First-principles data

* 2H-barium nickelate, Ga at the Ni position, 1 in 6: hybrid DFT (HSE06) (remark: doubtful: it includes the strain energy of another functional's geometry) substitution energy 0.07 eV
* Ti6AuAs2 [P31m], neutral Ti vacancy (11-fold site), 27-atom cell, from the pure elements: PET-OMat-S (machine-learned potential) (remark: doubtful: a label or description may not fit the structure that was computed) defect formation energy 0.78 eV
* SrPdP [#187], neutral vacant Sr site, 24-atom cell: hybrid DFT (HSE06) density of states within about 0.4 eV of the Fermi level 0.424 states/eV per atom
* CsAuTeSe2 [C2/c], neutral Te vacancy, 30-atom cell: hybrid DFT (HSE06) calculated widest gap near the Fermi level 1.720 eV, calculated gap between filled and empty levels 1.720 eV
* Pb₂CdSeTe₂ [#164], neutral Te-on-Pb antisite defect, 24-atom cell: M05-2X calculated widest gap near the Fermi level 2.863 eV, calculated gap between filled and empty levels 2.863 eV
* LaCu₅ [#216]: SCAN+rVV10 density of states within about 0.4 eV of the Fermi level 0.457 states/eV per atom
* (101)-oriented Fe₂Ni₃Cu surface [#123], 12.1 Å film: DFT (r2SCAN) density of states within about 0.2 eV of the Fermi level 0.679 states/eV per atom, spin polarisation near the Fermi level -53.57 %, largest spin moment on one atom 3.166 μB
* In5P3Sb2 [C2], (100) surface, 4.8 Å film: DFT (PBEsol) surface energy 0.76 J/m²
* HgSbAs [R3m], (11-20) surface, 3.9 Å film: TM density of states within about 0.2 eV of the Fermi level 0.342 states/eV per atom
* Zn₂SnSe₃S [#8]: hybrid DFT (HSE06) median energy of the optical transitions 6.279 eV, energy of mixing from Zn2SnSe4 and Zn2SnS4 in the P-42m structure 3.487 meV/atom
* magnesium orthogermanate [#148], neutral vacant Mg site (site 1 of 2), 42-atom cell: DFT (LDA) net spin moment of the cell 2 μB, largest spin moment on one atom 0.526 μB
* BaLa₂ZnS₅ [#140], Ca at the La position, 1 in 8: AM05 calculated widest gap near the Fermi level 1.597 eV, calculated gap between filled and empty levels 0.000 eV